Relaxed structures from a DFT study of Ta((CH3)3CN)(N(CH3)2) adsorbed on Al-terminated Al3Ta(110) precovered with 17.2 Al per nm²

They can include metastable forms and reference structures, such as a clean host or a free molecule. Learned potentials proposed many of the starting structures, and made any amorphous part.

A slab (Al90C6H15N2Ta19), relaxed in rev-vdW-DF2 with the first 48 atoms held:
132
Lattice="10.8783 0 0 -2.7196 12.8247 0 0 0 30" pbc="T T F"
Al 1.36 2.138 6
Al 4.079 2.138 6
Al 6.799 2.138 6
Al 9.518 2.138 6
Al -1.36 6.412 6
Al 1.36 6.412 6
Al 4.079 6.412 6
Al 6.799 6.412 6
Al -1.36 10.687 6
Al 1.36 10.687 6
Al 4.079 10.687 6
Al 6.799 10.687 6
Al 0 0 7.36
Ta 2.72 0 7.36
Al 5.439 0 7.36
Ta 8.159 0 7.36
Ta 0 4.275 7.36
Al 2.72 4.275 7.36
Ta 5.439 4.275 7.36
Al 8.159 4.275 7.36
Al 0 8.55 7.36
Ta 2.72 8.55 7.36
Al 5.439 8.55 7.36
Ta 8.159 8.55 7.36
Al 1.36 2.138 8.72
Al 4.079 2.138 8.72
Al 6.799 2.138 8.72
Al 9.518 2.138 8.72
Al -1.36 6.412 8.72
Al 1.36 6.412 8.72
Al 4.079 6.412 8.72
Al 6.799 6.412 8.72
Al -1.36 10.687 8.72
Al 1.36 10.687 8.72
Al 4.079 10.687 8.72
Al 6.799 10.687 8.72
Ta 0 0 10.079
Al 2.72 0 10.079
Ta 5.439 0 10.079
Al 8.159 0 10.079
Al 0 4.275 10.079
Ta 2.72 4.275 10.079
Al 5.439 4.275 10.079
Ta 8.159 4.275 10.079
Ta 0 8.55 10.079
Al 2.72 8.55 10.079
Ta 5.439 8.55 10.079
Al 8.159 8.55 10.079
Al 1.359 2.135 11.431
Al 4.081 2.14 11.442
Al 6.799 2.138 11.441
Al 9.518 2.135 11.432
Al -1.352 6.414 11.427
Al 1.354 6.418 11.429
Al 4.08 6.414 11.434
Al 6.803 6.414 11.449
Al -1.352 10.686 11.428
Al 1.351 10.68 11.444
Al 4.083 10.683 11.447
Al 6.798 10.686 11.437
Ta 0.004 4.266 12.717
Ta 2.715 0.01 12.755
Ta 5.442 4.286 12.759
Ta 2.698 8.541 12.78
Ta 8.183 8.562 12.754
Ta 5.445 12.817 12.755
Al 5.44 0 12.933
Al 2.716 4.266 12.894
Al 8.165 4.272 12.899
Al 5.448 8.546 12.9
Al 8.157 12.817 12.889
Al 0.001 8.55 12.98
Al 9.513 2.15 14.145
Al 1.338 6.371 14.147
Al 9.521 6.36 14.12
Al -1.359 10.725 14.137
Al 1.356 2.142 14.152
Al 4.094 2.139 14.181
Al 6.808 2.127 14.174
Al 4.053 6.386 14.158
Al 6.797 6.409 14.201
Al 1.347 10.726 14.172
Al 4.06 10.698 14.186
Al 6.796 10.68 14.17
Al 8.24 8.542 15.44
Al 0.012 4.208 15.52
Al 2.728 0.067 15.591
Al 5.442 4.272 15.6
Al 2.398 8.542 15.602
Al 5.428 12.821 15.611
Al 10.853 0.1 15.686
Al 5.125 8.515 15.688
Al 5.457 0.047 15.826
Al 2.75 4.179 15.757
Al 8.114 4.223 15.757
Al 9.517 2.163 16.941
Al 9.547 6.17 16.897
Al -0.01 8.505 16.874
Al 4.085 2.144 17.009
Al 1.352 2.152 16.968
Al 6.805 2.154 17
Al 1.409 6.171 16.982
Al 4.048 6.33 16.967
Al 6.745 6.626 17.022
Al 6.607 10.456 16.954
Al 3.992 10.664 16.983
Al -1.367 10.8 16.994
Al 1.348 10.836 16.995
Ta 8.536 8.373 18.163
N 8.043 10.463 18.269
H 10.686 0.324 18.925
H 6.305 12.494 18.967
C 7.276 12.505 19.491
C 7.846 11.094 19.635
H -0.969 11.788 19.778
N 9.14 7.57 19.893
H 0.261 8.25 19.945
H 5.892 10.161 19.924
H 7.226 6.699 20.198
H 0.038 6.542 20.42
C 6.858 10.244 20.447
C -1.681 11.173 20.354
H 9.841 0.135 20.482
C -0.405 7.557 20.476
H -1.244 10.172 20.489
H 8.603 5.649 20.627
C 8.235 6.693 20.638
H 7.252 9.231 20.621
H -1.802 11.634 21.346
H 6.678 10.707 21.429
H -0.443 7.852 21.542
H 8.157 7.023 21.691

A slab (Al90C6H15N2Ta19), relaxed in rev-vdW-DF2 with the first 48 atoms held:
132
Lattice="10.8783 0 0 -2.7196 12.8247 0 0 0 30" pbc="T T F"
Al 1.36 2.138 6
Al 4.079 2.138 6
Al 6.799 2.138 6
Al 9.518 2.138 6
Al -1.36 6.412 6
Al 1.36 6.412 6
Al 4.079 6.412 6
Al 6.799 6.412 6
Al -1.36 10.687 6
Al 1.36 10.687 6
Al 4.079 10.687 6
Al 6.799 10.687 6
Al 0 0 7.36
Ta 2.72 0 7.36
Al 5.439 0 7.36
Ta 8.159 0 7.36
Ta 0 4.275 7.36
Al 2.72 4.275 7.36
Ta 5.439 4.275 7.36
Al 8.159 4.275 7.36
Al 0 8.55 7.36
Ta 2.72 8.55 7.36
Al 5.439 8.55 7.36
Ta 8.159 8.55 7.36
Al 1.36 2.138 8.72
Al 4.079 2.138 8.72
Al 6.799 2.138 8.72
Al 9.518 2.138 8.72
Al -1.36 6.412 8.72
Al 1.36 6.412 8.72
Al 4.079 6.412 8.72
Al 6.799 6.412 8.72
Al -1.36 10.687 8.72
Al 1.36 10.687 8.72
Al 4.079 10.687 8.72
Al 6.799 10.687 8.72
Ta 0 0 10.079
Al 2.72 0 10.079
Ta 5.439 0 10.079
Al 8.159 0 10.079
Al 0 4.275 10.079
Ta 2.72 4.275 10.079
Al 5.439 4.275 10.079
Ta 8.159 4.275 10.079
Ta 0 8.55 10.079
Al 2.72 8.55 10.079
Ta 5.439 8.55 10.079
Al 8.159 8.55 10.079
Al 1.359 2.136 11.436
Al 4.087 2.136 11.428
Al 6.791 2.13 11.444
Al 9.522 2.134 11.447
Al -1.36 6.412 11.441
Al 1.359 6.409 11.433
Al 4.079 6.41 11.431
Al 6.8 6.415 11.443
Al -1.356 10.688 11.449
Al 1.367 10.689 11.428
Al 4.074 10.693 11.429
Al 6.8 10.689 11.435
Ta 2.724 8.541 12.716
Ta 2.743 0.012 12.752
Ta 0.006 4.267 12.755
Ta 5.436 4.284 12.755
Ta 8.162 8.561 12.76
Ta 5.419 12.817 12.778
Al 2.719 4.267 12.889
Al 8.16 4.274 12.933
Al 0.007 8.547 12.899
Al 5.436 8.543 12.896
Al -2.711 12.821 12.901
Al 5.439 0 12.982
Al 4.082 2.174 14.139
Al 1.356 6.425 14.145
Al 1.364 10.636 14.123
Al 4.057 10.649 14.147
Al 1.358 2.133 14.166
Al 9.5 2.145 14.188
Al 6.786 2.173 14.171
Al -1.35 6.402 14.174
Al 4.078 6.417 14.152
Al 6.815 6.415 14.18
Al -1.36 10.681 14.202
Al 6.774 10.665 14.16
Al 0.064 12.818 15.435
Al 2.738 8.482 15.518
Al -0.009 4.272 15.61
Al 5.452 4.343 15.589
Al 8.167 8.546 15.601
Al 5.14 12.816 15.6
Al 2.696 4.376 15.686
Al 7.867 12.79 15.699
Al 8.18 4.321 15.828
Al -0.039 8.5 15.755
Al 5.475 8.457 15.761
Al 2.698 12.782 16.792
Al 1.361 6.441 16.941
Al 1.401 10.44 16.902
Al 1.175 1.923 16.951
Al 9.438 2.112 16.983
Al 4.081 2.26 16.991
Al 6.793 2.282 16.994
Al -1.35 6.43 16.999
Al 4.074 6.427 16.969
Al 6.808 6.418 17.009
Al 4.135 10.453 16.98
Al 6.777 10.607 16.969
Al -1.4 10.897 17.033
Ta 0.398 12.657 18.15
N 2.613 1.917 18.265
H 2.479 4.602 18.922
H 0.834 3.909 18.98
C 1.81 3.941 19.494
C 2.414 2.544 19.632
H 4.461 3.287 19.759
H 0.485 1.564 19.935
N 1.083 11.884 19.864
H 3.062 12.623 19.86
H -0.796 10.959 20.221
C 3.769 2.654 20.339
H 2.905 10.905 20.324
C 2.433 11.905 20.404
C 1.452 1.67 20.452
H 4.23 1.664 20.469
H 1.653 4.392 20.487
H 1.873 0.667 20.623
H 0.621 9.952 20.619
C 0.223 10.985 20.635
H 3.646 3.111 21.333
H 1.268 2.128 21.436
H 2.42 12.19 21.474
H 0.161 11.318 21.689

A slab (Al90C6H15N2Ta19), relaxed in rev-vdW-DF2 with the first 48 atoms held:
132
Lattice="10.8783 0 0 -2.7196 12.8247 0 0 0 30" pbc="T T F"
Al 1.36 2.138 6
Al 4.079 2.138 6
Al 6.799 2.138 6
Al 9.518 2.138 6
Al -1.36 6.412 6
Al 1.36 6.412 6
Al 4.079 6.412 6
Al 6.799 6.412 6
Al -1.36 10.687 6
Al 1.36 10.687 6
Al 4.079 10.687 6
Al 6.799 10.687 6
Al 0 0 7.36
Ta 2.72 0 7.36
Al 5.439 0 7.36
Ta 8.159 0 7.36
Ta 0 4.275 7.36
Al 2.72 4.275 7.36
Ta 5.439 4.275 7.36
Al 8.159 4.275 7.36
Al 0 8.55 7.36
Ta 2.72 8.55 7.36
Al 5.439 8.55 7.36
Ta 8.159 8.55 7.36
Al 1.36 2.138 8.72
Al 4.079 2.138 8.72
Al 6.799 2.138 8.72
Al 9.518 2.138 8.72
Al -1.36 6.412 8.72
Al 1.36 6.412 8.72
Al 4.079 6.412 8.72
Al 6.799 6.412 8.72
Al -1.36 10.687 8.72
Al 1.36 10.687 8.72
Al 4.079 10.687 8.72
Al 6.799 10.687 8.72
Ta 0 0 10.079
Al 2.72 0 10.079
Ta 5.439 0 10.079
Al 8.159 0 10.079
Al 0 4.275 10.079
Ta 2.72 4.275 10.079
Al 5.439 4.275 10.079
Ta 8.159 4.275 10.079
Ta 0 8.55 10.079
Al 2.72 8.55 10.079
Ta 5.439 8.55 10.079
Al 8.159 8.55 10.079
Al 1.358 2.14 11.433
Al 4.082 2.139 11.44
Al 6.8 2.136 11.438
Al 9.517 2.136 11.434
Al -1.355 6.409 11.443
Al 1.353 6.422 11.436
Al 4.081 6.414 11.438
Al 6.805 6.409 11.442
Al -1.353 10.689 11.425
Al 1.354 10.682 11.442
Al 4.082 10.686 11.448
Al 6.798 10.688 11.431
Ta -0.002 4.266 12.719
Ta 8.178 8.563 12.743
Ta 2.718 0.013 12.75
Ta 5.445 4.28 12.751
Ta 2.708 8.546 12.773
Ta 5.444 12.82 12.76
Al 0.001 0.006 12.892
Al 5.441 0.007 12.936
Al 2.714 4.279 12.902
Al 8.165 4.265 12.928
Al 5.45 8.545 12.909
Al 0.002 8.55 12.997
Al -1.358 10.73 14.13
Al 4.096 2.143 14.175
Al 1.361 2.15 14.156
Al 6.809 2.15 14.17
Al 9.514 2.167 14.156
Al 1.329 6.388 14.169
Al 4.056 6.394 14.161
Al 6.806 6.382 14.174
Al 9.519 6.367 14.158
Al 1.345 10.715 14.162
Al 4.06 10.698 14.191
Al 6.793 10.705 14.152
Al 8.1 8.568 15.405
Al 0.016 4.218 15.541
Al 2.744 0.049 15.575
Al 8.144 0.043 15.612
Al 5.474 4.286 15.581
Al 2.419 8.528 15.597
Al -0.021 0.126 15.697
Al 5.136 8.547 15.742
Al 2.765 4.189 15.755
Al 5.457 0.044 15.862
Al 8.163 4.4 15.92
Al -0.155 8.403 16.505
Al 6.607 10.591 16.916
Al -1.307 10.81 16.933
Al 1.363 2.148 16.986
Al 4.102 2.153 17.005
Al 6.828 2.2 16.983
Al 9.523 2.2 16.962
Al 1.446 6.201 16.982
Al 4.067 6.335 16.966
Al 6.747 6.609 16.961
Al 1.341 10.745 16.973
Al 3.985 10.678 16.998
Al -1.183 6.09 17.378
Ta 8.48 8.441 17.994
N 8.094 10.528 18.177
H 10.248 0.237 19.124
N 9.283 6.789 19.23
H 6.069 12.047 19.303
H 7.584 5.525 19.446
H 0.266 7.8 19.476
C 7.957 10.986 19.607
H -1.055 12.112 19.618
C 7.08 12.236 19.7
H 6.313 9.588 19.984
C 8.383 5.961 20.061
C -0.446 7.205 20.065
H -0.871 10.415 20.123
C -1.534 11.294 20.18
H 7.938 8.919 20.373
C 7.305 9.836 20.394
H 8.953 5.14 20.534
H 0.086 6.324 20.465
H 6.981 12.561 20.748
H 7.914 6.556 20.868
H -0.786 7.812 20.926
H -1.61 11.604 21.234
H 7.191 10.086 21.46

A slab (Al90C6H15N2Ta19), relaxed in rev-vdW-DF2 with the first 48 atoms held:
132
Lattice="10.8783 0 0 -2.7196 12.8247 0 0 0 30" pbc="T T F"
Al 1.36 2.138 6
Al 4.079 2.138 6
Al 6.799 2.138 6
Al 9.518 2.138 6
Al -1.36 6.412 6
Al 1.36 6.412 6
Al 4.079 6.412 6
Al 6.799 6.412 6
Al -1.36 10.687 6
Al 1.36 10.687 6
Al 4.079 10.687 6
Al 6.799 10.687 6
Al 0 0 7.36
Ta 2.72 0 7.36
Al 5.439 0 7.36
Ta 8.159 0 7.36
Ta 0 4.275 7.36
Al 2.72 4.275 7.36
Ta 5.439 4.275 7.36
Al 8.159 4.275 7.36
Al 0 8.55 7.36
Ta 2.72 8.55 7.36
Al 5.439 8.55 7.36
Ta 8.159 8.55 7.36
Al 1.36 2.138 8.72
Al 4.079 2.138 8.72
Al 6.799 2.138 8.72
Al 9.518 2.138 8.72
Al -1.36 6.412 8.72
Al 1.36 6.412 8.72
Al 4.079 6.412 8.72
Al 6.799 6.412 8.72
Al -1.36 10.687 8.72
Al 1.36 10.687 8.72
Al 4.079 10.687 8.72
Al 6.799 10.687 8.72
Ta 0 0 10.079
Al 2.72 0 10.079
Ta 5.439 0 10.079
Al 8.159 0 10.079
Al 0 4.275 10.079
Ta 2.72 4.275 10.079
Al 5.439 4.275 10.079
Ta 8.159 4.275 10.079
Ta 0 8.55 10.079
Al 2.72 8.55 10.079
Ta 5.439 8.55 10.079
Al 8.159 8.55 10.079
Al 1.362 2.138 11.429
Al 4.078 2.137 11.444
Al 9.517 2.136 11.438
Al -1.359 6.41 11.428
Al 1.365 6.41 11.429
Al 4.083 6.414 11.436
Al 6.796 6.417 11.434
Al -1.361 10.685 11.438
Al 1.363 10.688 11.438
Al 4.08 10.69 11.443
Al 6.796 10.689 11.444
Al 6.793 2.138 11.451
Ta 0.009 4.268 12.731
Ta 5.44 4.281 12.745
Ta 2.724 8.55 12.749
Ta -0.002 12.817 12.736
Ta 8.151 0.01 12.764
Ta 8.153 8.553 12.754
Al 2.722 4.277 12.944
Al 8.159 4.274 12.894
Al 0.002 8.554 12.915
Al 5.434 8.564 12.941
Al 8.158 12.817 12.932
Al 5.433 0.003 12.963
Al 1.369 2.122 14.149
Al -1.335 6.409 14.13
Al 1.372 6.419 14.134
Al 4.078 6.426 14.145
Al 6.814 6.435 14.141
Al 4.075 2.135 14.176
Al 6.796 2.147 14.203
Al 9.537 2.133 14.165
Al -1.361 10.685 14.174
Al 1.367 10.704 14.168
Al 4.08 10.684 14.181
Al 6.796 10.687 14.186
Al 0.126 4.272 15.545
Al 5.524 4.344 15.477
Al -0.003 12.8 15.538
Al 2.722 8.604 15.573
Al 8.188 8.563 15.595
Al 5.447 12.797 15.599
Al 8.329 4.282 15.712
Al 0.016 8.621 15.81
Al 5.485 0.042 15.931
Al 5.47 8.518 15.875
Al 8.146 12.782 15.861
Al 2.783 4.24 15.96
Al -1.259 6.416 16.86
Al 1.344 6.475 16.897
Al 4.002 6.479 16.911
Al 4.006 2.026 16.955
Al 1.307 2.089 16.959
Al 9.511 2.117 16.971
Al -1.348 10.698 17.005
Al 1.386 10.723 16.988
Al 4.096 10.691 16.988
Al 6.806 10.658 17.009
Al 6.79 2.335 17.061
Al 6.98 6.303 17.054
Ta 5.191 4.42 18.215
N 6.581 5.587 18.832
H 8.056 7.913 19.09
H 2.177 4.844 19.353
H 9.22 5.667 19.515
N 3.981 3.814 19.68
H 6.389 8.17 19.683
H 1.985 3.123 19.806
C 7.35 7.68 19.905
C 2.583 4.043 19.984
C 7.16 6.162 20.064
H 5.629 2.63 20.321
C 8.511 5.481 20.337
H 4.043 1.828 20.43
H 8.379 4.393 20.43
C 4.564 2.797 20.555
H 7.755 8.116 20.831
H 2.459 4.326 21.046
H 5.218 6.325 21.044
C 6.215 5.909 21.248
H 8.954 5.87 21.268
H 6.111 4.832 21.441
H 4.489 3.103 21.616
H 6.616 6.381 22.158

A slab (Al90C6H15N2Ta19), relaxed in rev-vdW-DF2 with the first 48 atoms held:
132
Lattice="10.8783 0 0 -2.7196 12.8247 0 0 0 30" pbc="T T F"
Al 1.36 2.138 6
Al 4.079 2.138 6
Al 6.799 2.138 6
Al 9.518 2.138 6
Al -1.36 6.412 6
Al 1.36 6.412 6
Al 4.079 6.412 6
Al 6.799 6.412 6
Al -1.36 10.687 6
Al 1.36 10.687 6
Al 4.079 10.687 6
Al 6.799 10.687 6
Al 0 0 7.36
Ta 2.72 0 7.36
Al 5.439 0 7.36
Ta 8.159 0 7.36
Ta 0 4.275 7.36
Al 2.72 4.275 7.36
Ta 5.439 4.275 7.36
Al 8.159 4.275 7.36
Al 0 8.55 7.36
Ta 2.72 8.55 7.36
Al 5.439 8.55 7.36
Ta 8.159 8.55 7.36
Al 1.36 2.138 8.72
Al 4.079 2.138 8.72
Al 6.799 2.138 8.72
Al 9.518 2.138 8.72
Al -1.36 6.412 8.72
Al 1.36 6.412 8.72
Al 4.079 6.412 8.72
Al 6.799 6.412 8.72
Al -1.36 10.687 8.72
Al 1.36 10.687 8.72
Al 4.079 10.687 8.72
Al 6.799 10.687 8.72
Ta 0 0 10.079
Al 2.72 0 10.079
Ta 5.439 0 10.079
Al 8.159 0 10.079
Al 0 4.275 10.079
Ta 2.72 4.275 10.079
Al 5.439 4.275 10.079
Ta 8.159 4.275 10.079
Ta 0 8.55 10.079
Al 2.72 8.55 10.079
Ta 5.439 8.55 10.079
Al 8.159 8.55 10.079
Al 1.357 2.142 11.442
Al 4.078 2.138 11.446
Al 6.793 2.128 11.427
Al 9.522 2.128 11.449
Al -1.356 6.422 11.442
Al 1.358 6.413 11.436
Al 4.074 6.407 11.442
Al 6.795 6.413 11.436
Al -1.36 10.693 11.433
Al 1.359 10.69 11.43
Al 4.082 10.686 11.435
Al 6.799 10.685 11.44
Ta 2.717 0.001 12.738
Ta 2.72 8.554 12.723
Ta 8.166 8.556 12.747
Ta 5.439 12.815 12.745
Ta -0.017 4.281 12.777
Ta 5.439 4.26 12.775
Al 8.142 4.257 12.825
Al 0.009 8.588 12.941
Al 5.438 8.553 12.938
Al 2.72 12.797 12.915
Al 2.705 4.27 12.96
Al 8.161 12.791 12.953
Al 6.808 2.105 14.119
Al 6.816 6.417 14.14
Al 1.367 6.463 14.146
Al 1.375 2.08 14.166
Al 4.096 2.096 14.195
Al 9.535 2.094 14.185
Al 4.1 6.411 14.169
Al -1.328 6.498 14.152
Al -1.366 10.682 14.163
Al 1.352 10.664 14.158
Al 4.08 10.676 14.164
Al 6.798 10.682 14.178
Al 0.328 4.236 15.545
Al 8.446 4.356 15.468
Al 2.694 8.525 15.53
Al 8.174 8.576 15.586
Al -0.084 12.747 15.559
Al 5.406 12.821 15.578
Al 5.657 4.248 15.656
Al 5.44 8.577 15.839
Al 2.641 12.673 15.795
Al 3.003 4.145 15.877
Al 10.812 0.023 15.988
Al -0.026 8.333 16.069
Al 6.716 1.956 16.867
Al 1.597 6.312 16.902
Al 4.209 6.414 16.943
Al 6.91 6.459 16.863
Al 4.06 1.916 17.018
Al 1.364 2.104 16.995
Al 9.492 2.289 16.985
Al -1.391 10.623 16.974
Al 1.301 10.576 16.985
Al 4.041 10.636 16.992
Al 6.763 10.703 16.996
Al -1.047 6.065 17.19
Ta 7.853 4.31 18.203
N 9.387 5.229 18.897
H 4.952 4.983 19.298
H 1.195 5.374 19.451
H -0.147 7.555 19.48
H 4.502 3.273 19.577
N 6.581 3.677 19.602
C 5.212 4.078 19.866
H 0.487 3.887 20.129
H 6.296 1.676 20.236
H 7.997 2.212 20.207
C 0.545 4.98 20.248
C -0.858 5.603 20.179
H 9.105 7.583 20.215
C -0.77 7.135 20.285
C 6.968 2.535 20.43
H 5.069 4.284 20.944
H 1.017 5.208 21.216
H -0.323 7.426 21.248
H 9.155 3.972 21.337
H 8.151 5.449 21.296
C 9.183 5.07 21.351
H 6.906 2.794 21.503
H 9.624 5.388 22.307
